Simulation summary

Crystal & Symmetry & Method & Remark & Formation energy [eV per atom] \\
\hline
CdZn$_{2}$O$_{3}$ & No. 119 & MACE-MPA-0 (machine-learned potential) & - & -1.41 \\
Ge4SSeTe2 & Cm & LDA & - & -0.15 \\
LiTiPt2 & Fm-3m & GGA-PBE & doubtful: it includes the strain energy of another functional's geometry & -0.78 \\
SnReS$_{2}$Se$_{2}$ & No. 156 & PBE+D3(BJ) & - & -0.15 \\